First-principles data

PET-OMat-S (machine-learned potential) predicts that orthorhombic strontium beryllium phosphide (Sr2BeP2) (#36) has a lowest Γ-point phonon frequency excluding acoustic modes (imaginary reported as negative) of 73.98 cm^-1.